Computed values

Formula, System, Functional, Remark, Result
Ir on free-standing pristine 1L 1H-WSe2 under +2% biaxial strain (tensile), "adsorption configuration, supercell of 81 atoms excluding the adatom", HSE06+rVV10 on r2SCAN+rVV10 geometries, -, highest occupied molecular orbital (HOMO) energy with respect to the vacuum on the atom's side of the sheet -5.28 eV; LUMO energy relative to the vacuum level on the atom's side -4.24 eV
gas-phase reaction ZrCp2Cl2 → ZrCp2Cl + Cl, -, a collision-limit estimate on ωB97M-V//PBE0-D3(BJ) with Lindemann falloff, not checked against measurements, log10 of the upper limit to the rate constant in s⁻¹ at 300 °C in 100 Pa of N2 -21.4